First-principles data

| formula | space group | functional | remark | result | lab value |
|---|---|---|---|---|---|
| O6 Sr2 V1 W1 | P2$_1$/c | r²SCAN+U | - | largest atomic magnetic moment 1.50 μB; μ_0M_s 0.00 T; FM stabilisation energy against the most favourable competing order -73 meV per magnetic atom | - |
| Ga1 Li2 Mn2 Te5 | P2$_1$ | r²SCAN | - | largest atomic magnetic moment 4.26 μB; μ_0M_s 0.34 T; spin polarization ratio at the Fermi energy (absolute value) 100 %; FM stabilisation energy against the most favourable competing order 13 meV per magnetic atom | - |
| Fe1 S6 V2 | C2/m | r²SCAN | - | largest atomic magnetic moment 1.91 μB; μ_0M_s 0.00 T; spin polarization ratio at the Fermi energy (absolute value) 0.0 % | - |
| Pt3 V2 | Cmmm | r²SCAN+D4 | - | largest atomic magnetic moment 1.48 μB; μ_0M_s 0.29 T; spin polarization ratio at the Fermi energy (absolute value) 27 % | - |
| O4 Pt1 Rh2 | R$\bar{3}$m | r²SCAN+rVV10 | - | largest atomic magnetic moment 0.20 μB; μ_0M_s 0.00 T; spin polarization ratio at the Fermi energy (absolute value) 0.0 %; FM stabilisation energy against the most favourable competing order -5 meV per magnetic atom | - |
| Ag1 O2 Sr1 | C2/m | r²SCAN | - | largest atomic magnetic moment 0.39 μB | - |
| TlFeO2 | R32 | HSE06 | - | largest atomic magnetic moment 3.71 μB; μ_0M_s 0.00 T; FM stabilisation energy against the most favourable competing order -308 meV per magnetic atom | - |
| wurtzite manganese telluride | - | r²SCAN | - | largest atomic magnetic moment 4.37 μB; μ_0M_s 0.00 T; FM stabilisation energy against the most favourable competing order -91 meV per magnetic atom | MnTe (NiAs type, P63/mmc): ordered moment = 5 μB (for Mn) |
| Eu1 Nb2 O6 Sr1 | Cmmm | r²SCAN | the magnetic order is undecided | largest atomic magnetic moment 6.77 μB; μ_0M_s 0.62 T; spin polarization ratio at the Fermi energy (absolute value) 10 %; FM stabilisation energy against the most favourable competing order 2 meV per magnetic atom | - |
| C3 Os1 U2 | Immm | r²SCAN | - | largest atomic magnetic moment 1.04 μB; μ_0M_s 0.00 T; spin polarization ratio at the Fermi energy (absolute value) 0.0 %; FM stabilisation energy against the most favourable competing order -24 meV per magnetic atom | - |
| Mn1 O4 V1 | Cc | r²SCAN+U | - | largest atomic magnetic moment 3.29 μB; μ_0M_s 0.74 T; FM stabilisation energy against the most favourable competing order 2 meV per magnetic atom | - |
| Br8 H1 Mo2 Rb3 | Cm | r²SCAN+U+rVV10 | - | largest atomic magnetic moment 1.39 μB; μ_0M_s 0.00 T | - |
| Co2 Fe3 | R$\bar{3}$m | r²SCAN | - | largest atomic magnetic moment 3.00 μB; μ_0M_s 2.47 T; spin polarization ratio at the Fermi energy (absolute value) 38 %; FM stabilisation energy against the most favourable competing order 231 meV per magnetic atom | Co0.4Fe0.6 (alloy): saturation magnetisation = 2.43 T (film, electrodeposited with boron reducer, annealed at 200 C) |
| BiFeO$_3$ (bismuth ferrite) | Pmc2$_1$ | r²SCAN+U | - | largest atomic magnetic moment 3.78 μB; μ_0M_s 0.00 T; FM stabilisation energy against the most favourable competing order -186.7 meV per magnetic atom | BiFeO3 (R3c): ordered moment = 3.8 μB (for Fe, approximate), saturation magnetisation = 0.01488 T (film, 298 K, weak ferromagnetism, maximum field 2387 kA/m) |
| Ba2 Fe1 P2 | Ibam | r²SCAN+rVV10 | the magnetic order is undecided | largest atomic magnetic moment 3.10 μB; μ_0M_s 0.00 T; spin polarization ratio at the Fermi energy (absolute value) 0.0 %; FM stabilisation energy against the most favourable competing order -3 meV per magnetic atom | - |
| ThFeSi | I41md | PBE | - | largest atomic magnetic moment 1.14 μB; μ_0M_s 0.00 T; spin polarization ratio at the Fermi energy (absolute value) 0.0 %; FM stabilisation energy against the most favourable competing order -14 meV per magnetic atom | - |
| KTcO(PO4) | C2/c | HSE06 | - | largest atomic magnetic moment 1.45 μB; μ_0M_s 0.00 T | - |
| Os1 Si1 V1 | Pnma | r²SCAN | - | largest atomic magnetic moment 1.24 μB; μ_0M_s 0.00 T; spin polarization ratio at the Fermi energy (absolute value) 0.0 %; FM stabilisation energy against the most favourable competing order -43.7 meV per magnetic atom | - |
| Li2 Ni1 O4 Tc1 | P2/c | r²SCAN+U | - | largest atomic magnetic moment 1.67 μB; μ_0M_s 0.00 T; FM stabilisation energy against the most favourable competing order -33.2 meV per magnetic atom | - |
| Co2 La6 N9 Sr3 | I4/mmm | PBE | - | largest atomic magnetic moment 1.36 μB; μ_0M_s 0.00 T; spin polarization ratio at the Fermi energy (absolute value) 0.0 %; FM stabilisation energy against the most favourable competing order -101 meV per magnetic atom | - |
| Co1 Fe4 Mg1 O8 | F$\bar{4}$3m | r²SCAN+U | - | largest atomic magnetic moment 4.02 μB; μ_0M_s 1.31 T; FM stabilisation energy against the most favourable competing order -55 meV per magnetic atom | - |
| Be2 H1 O4 V1 | P$\bar{3}$m1 | r²SCAN+rVV10 | - | largest atomic magnetic moment 1.33 μB; μ_0M_s 0.00 T | - |
| Co1 Ni4 Zr1 | F$\bar{4}$3m | r²SCAN | - | largest atomic magnetic moment 1.85 μB; μ_0M_s 0.41 T; spin polarization ratio at the Fermi energy (absolute value) 57 %; FM stabilisation energy against the most favourable competing order 17.1 meV per magnetic atom | - |
| GdBi2O4Cl | P4/mmm | PBE | - | largest atomic magnetic moment 6.83 μB; μ_0M_s 0.00 T; FM stabilisation energy against the most favourable competing order -1 meV per magnetic atom | - |
| As4 Cs2 Ni2 O11 | P3 | r²SCAN+U | - | largest atomic magnetic moment 1.72 μB; μ_0M_s 0.00 T; FM stabilisation energy against the most favourable competing order -5 meV per magnetic atom | - |
| Ca1 Mn3 O6 | R3 | r²SCAN | - | largest atomic magnetic moment 3.85 μB; μ_0M_s 0.00 T; FM stabilisation energy against the most favourable competing order -41 meV per magnetic atom | - |
| Ba2 Co4 O11 Y2 | P4/mmm | r²SCAN | - | largest atomic magnetic moment 2.42 μB; μ_0M_s 0.05 T; spin polarization ratio at the Fermi energy (absolute value) 95 %; FM stabilisation energy against the most favourable competing order -103 meV per magnetic atom | - |
| Ca2 Fe3 La1 O8 | Pmc2$_1$ | r²SCAN+U | - | largest atomic magnetic moment 3.87 μB; μ_0M_s 0.00 T; FM stabilisation energy against the most favourable competing order -240 meV per magnetic atom | - |
| FeRbCl₄ | No. 88 | r²SCAN+rVV10 | - | largest atomic magnetic moment 3.80 μB; μ_0M_s 0.00 T; FM stabilisation energy against the most favourable competing order -2 meV per magnetic atom | - |
| Fe1 Fr1 Mo2 O8 | Pnma | r²SCAN+U | the magnetic order is undecided | largest atomic magnetic moment 4.05 μB; μ_0M_s 0.00 T; FM stabilisation energy against the most favourable competing order -2 meV per magnetic atom | - |
| AlCrF6 | Fm-3m | PBE | - | largest atomic magnetic moment 2.36 μB; μ_0M_s 0.00 T; FM stabilisation energy against the most favourable competing order -2 meV per magnetic atom | - |
| Li1 Ni1 O4 Sn1 | Imma | r²SCAN+U | - | largest atomic magnetic moment 1.02 μB; μ_0M_s 0.15 T; FM stabilisation energy against the most favourable competing order 4 meV per magnetic atom | - |